Q: What does GGA-PBEsol give for tetragonal VTaCoSi2 [I-4m2] (fixed ZrTaCoSi2 cell)?
A: The average distance from each atom to its closest neighbor is 2.474 Å and the V-site bond length averaged over the 8 nearest neighbours is 2.895 Å.